CuAl2 [I4/mcm], randomly placed Co atoms on Cu sites, 11.9 per 100 lattice sites, or 36% of the Cu sites by DFT (PBEsol) => typical spacing from one cobalt atom to the closest other cobalt atom 3.61 angstrom, typical shortest Co–Cu distance for each Co atom 2.40 angstrom, typical shortest Co–Al distance for each Co atom 2.44 angstrom, typical spacing from one copper atom to the closest other copper atom 2.36 angstrom, typical shortest Cu–Al distance for each Cu atom 2.51 angstrom, typical spacing from one aluminum atom to the closest other aluminum atom 2.72 angstrom
amorphous Co35W65, melt-quenched, begun with parallel moments by DFT (PBEsol) (remark: not fully relaxed; a learned potential made the glass) => representative Co-to-nearest-Co distance 2.39 angstrom, typical d(Co–nearest W) 2.42 angstrom, representative W-to-nearest-W distance 2.61 angstrom